{"compound": "monoclinic ClS4Sb3", "space_group": "P2_1, no. 4", "method": "r2SCAN+rVV10", "total (electronic + ionic) dielectric constant": 58}
{"compound": "trigonal Ag3BH4Rb2", "space_group": "P3, no. 143", "method": "r2SCAN+rVV10", "formation energy from the elements [eV atom⁻¹]": -0.2}